Compound & Space group & System & Functional & Strain normal to the (0001) plane [%] \\
\hline
BiSbTe3 & R3m & -2.25% biaxial strain in the (0001) plane & PBE+D3(BJ) & 2.461 \\
C$_{4}$Mo$_{3}$Si$_{2}$Ti$_{3}$ & No. 156 & (0001)-plane biaxial strain: +1.6% & DFT (PBEsol) & -1.575 \\
AlIn$_{3}$O$_{6}$ & No. 146 & (0001)-plane biaxial strain: +1.6% & DFT (PBE) & -1.329 \\
4H-CSi & No. 186 & (0001)-plane biaxial strain: -1% & DFT (PBE) & 0.193 \\
1T-PtSe$_{2}$ & - & (0001)-plane biaxial strain: +1% & PBE+D3(BJ) & -1.342 \\
NbV2MoS6 & R3 & +0.5% biaxial strain in the (0001) plane & DFT (PBEsol) & -0.561 \\
MgS$_{5}$Zn$_{4}$ & No. 160 & (0001)-plane biaxial strain: +3% & DFT (PBEsol) & -1.966 \\
SnSi5C6 & P3m1 & -1.6% biaxial strain in the (0001) plane & DFT (PBE) & 0.364 \\
C$_{2}$WZr & No. 187 & (0001)-plane biaxial strain: +2% & DFT (PBEsol) & -0.683 \\
GaInO$_{3}$ & No. 148 & (0001)-plane biaxial strain: +1.6% & DFT (PBEsol) & -1.371 \\
As$_{2}$Ga$_{4}$PSb & No. 160 & (0001)-plane biaxial strain: +2% & DFT (PBEsol) & -0.938 \\
Ga$_{3}$In$_{3}$O$_{12}$W & No. 146 & (0001)-plane biaxial strain: +2% & DFT (PBE) & -1.726 \\
GeSnTe$_{2}$ & No. 160 & (0001)-plane biaxial strain: +2% & DFT (PBEsol) & -2.047 \\
CdS$_{3}$SeZn$_{3}$ & No. 160 & (0001)-plane biaxial strain: +1% & DFT (PBEsol) & -0.737 \\
IrRhCo8 & P3m1 & +1.5% biaxial strain in the (0001) plane & DFT (PBE) & -0.887 \\
HfN$_{5}$Ti$_{2}$V$_{2}$ & No. 160 & (0001)-plane biaxial strain: -0.8% & DFT (PBE) & 0.674 \\